compound, space group, theory, average longitudinal optical (LO) phonon energy [meV]
BaTaAsO₆, "P312, #149", r²SCAN, 56